Computed values

monoclinic Pb₃TeO₄I₂ (C2) by RS-DDH → calculated largest eigenvalue gap in the neighborhood of the Fermi level 2.867 eV, calculated E_gap (HOMO-LUMO) 2.867 eV